In<sub>2</sub>Au<sub>5</sub>Ge<sub>2</sub> in C2/m by r²SCAN -> real relative permittivity (n² − k²) at 633 nm -16, imaginary part of the dielectric function at 633 nm 21
LaY2ScSb4 in P2/m by r2SCAN+rVV10 -> mean atomic volume 29.8 A^3/atom
Ag<sub>2</sub>YF<sub>6</sub> in C2/m by r2SCAN shifted to the HSE06 gap -> calculated offset of the absorption onset above the band gap 0.02 eV, E<sub>onset</sub> (direct absorption, α = 10/μm) 0.92 eV, η<sub>max</sub> of an ideal 0.5 μm thick solar cell (direct transitions only) 22.5 %
MgCa<sub>2</sub>Ba in P4mm by r²SCAN -> perceptual lightness L* 80, CIE a* 7, CIE 1976 b* coordinate 3, C*<sub>ab</sub> 8
TiMg<sub>6</sub>O<sub>8</sub> in Fm-3m by r2SCAN+SOC -> r2SCAN gap with SOC 4.13 eV
SnIrNb<sub>6</sub> in Pm-3 by r²SCAN -> average partial charge on niobium by Bader partitioning 0.53 e, average partial charge on iridium by Bader partitioning -2.15 e, average partial charge on tin by Bader partitioning -1.03 e
Pa<sub>8</sub>Ce in I4/mmm by r²SCAN -> R(450 nm) 69 %, R(550 nm) 71 %, R(633 nm) 72 %, R(650 nm) 72 %
UNa<sub>2</sub>O<sub>3</sub> in C2/m by r2SCAN+U shifted to the HSE06 gap -> calculated offset of the absorption onset above the band gap 0.11 eV, E<sub>onset</sub> (direct absorption, α = 10/μm) 3.63 eV, α<sub>direct</sub> at λ = 589 nm 0.00 per μm, η<sub>max</sub> of an ideal 0.5 μm thick solar cell (direct transitions only) 8.9 %
Cu<sub>7</sub>KS<sub>4</sub> in P1 by r²SCAN -> principal EFG component V<sub>zz</sub> at the K site 0.96 ×10²¹ V/m², electric field gradient asymmetry η at the potassium nucleus 0.46, size of the K NMR quadrupolar coupling C<sub>Q</sub> 1.40 MHz, highest zero-field quadrupole resonance frequency of the K nuclei 0.724 MHz
TaCaSr<sub>2</sub>O<sub>6</sub> in P2<sub>1</sub>/c by r²SCAN -> shear modulus G 56.0 GPa, tensile modulus 145 GPa, Poisson's ratio 0.29, crystallographic density D<sub>x</sub> 5.70 g/cm^3, bulk modulus B 116 GPa, universal elastic anisotropy index 0.16
MoF<sub>5</sub> in C2/c by r2SCAN+U+rVV10 -> μ_0M_s 0.15 T
GaPtPdSc in F-43m by r²SCAN -> Sc 3d partial density of states at the Fermi level per eV per Sc atom 0.49, Pd 4d partial density of states at the Fermi level per eV per Pd atom 0.27, Pt 5d partial density of states at the Fermi level per eV per Pt atom 0.29, Ga 4s partial density of states at the Fermi level per eV per Ga atom 0.067, Ga 4p partial density of states at the Fermi level per eV per Ga atom 0.46
PdFe<sub>2</sub>O<sub>5</sub> in C2/c by r2SCAN+U -> net magnetization 0.00 μB per atom
Cu<sub>3</sub>La<sub>2</sub>Ca in P4/mmm by r²SCAN -> perceptual lightness L* 76, CIE a* -5, CIE 1976 b* coordinate 1, C*<sub>ab</sub> 5
Na2NpF8 in I4/mmm by r2SCAN+U -> energy above the hull (EAH) 30 meV/atom, crystallographic density D<sub>x</sub> 4.59 g/cm^3
Ag<sub>2</sub>KAsO<sub>4</sub> in I-42m by r2SCAN shifted to the HSE06 gap -> ordinary refractive index at 589 nm 1.95, n (E ∥ c, λ = 589 nm) 1.91
NiBa<sub>2</sub>Cl<sub>6</sub> in P2<sub>1</sub>/c by r2SCAN+U+rVV10 -> net magnetization 0.00 μB per atom
Ba<sub>6</sub>O<sub>5</sub>F in C2/m by r²SCAN -> interband ε<sub>2</sub> at 3 eV 0.02, interband ε<sub>2</sub> at 5 eV 1.4
ScCr2B2 in I4/mmm by r²SCAN -> Sc 3d partial density of states at the Fermi level per eV per Sc atom 0.096, Cr 3d partial density of states at the Fermi level per eV per Cr atom 0.37, B 2p partial density of states at the Fermi level per eV per B atom 0.092
AuCu<sub>6</sub>Ge in P-6m2 by r²SCAN -> absorption cross section per unit volume of a small sphere in water from 400 to 700 nm 18 μm²/μm³, absorption cross section per unit volume of a small sphere in water from 700 to 1350 nm 2.3 μm²/μm³
Cs4PbO4 in P21/c by r2SCAN+SOC -> r2SCAN gap with SOC 2.34 eV
Zn<sub>5</sub>CuCa<sub>2</sub> in Cmcm by r²SCAN -> maximum ρλ over the transport axes 22.6 ×10⁻¹⁶ Ω m²
Ga<sub>2</sub>InPd<sub>2</sub>La in P-3m1 by r²SCAN -> electron occupation of the 5s subshell per indium atom 1.0, band center ε_5s − E<sub>F</sub> of occupied In states -6.47 eV, electron occupation of the 5p subshell per indium atom 2.0, band center ε_5p − E<sub>F</sub> of occupied In states -3.91 eV, electron occupation of the 4s subshell per gallium atom 1.2, band center ε_4s − E<sub>F</sub> of occupied Ga states -6.27 eV
Ag2GaAlSe4 in I-4 by r2SCAN+SOC -> Δ<sub>SO</sub> 0.21 eV, spin splitting ΔE<sub>VB</sub> 33 meV, valence-band linear Rashba/Dresselhaus spin-splitting coefficient 0.37 eV Å, magnitude of the conduction-band spin splitting 0.00 meV